r²SCAN+rVV10 run on Na3Ce2USe6 (space group C2/m) finished: effective density of valence states at 300 K = 1.1e+21 per cm³, distance to the next valence band of its spin = 0.00 eV, distance to the valence top of the other spin = 1.97 eV
r²SCAN+U run on zinc manganese oxide Zn3Mn9O16 (space group No. 115) finished: effective density of valence states at 300 K = 2.1e+20 per cm³, distance to the next valence band of its spin = 0.11 eV, distance to the valence top of the other spin = 0.14 eV
r²SCAN+U run on cobalt iron aluminum oxide CoFeAlO4 (space group No. 76) finished: effective density of valence states at 300 K = 3.8e+20 per cm³, distance to the next valence band of its spin = 0.00 eV, distance to the valence top of the other spin = 0.02 eV
r²SCAN+rVV10 run on cesium yttrium neptunium selenide Cs4Y3NpSe8 (space group No. 166) finished: effective density of valence states at 300 K = 4.7e+19 per cm³, distance to the next valence band of its spin = 0.00 eV, distance to the valence top of the other spin = 1.32 eV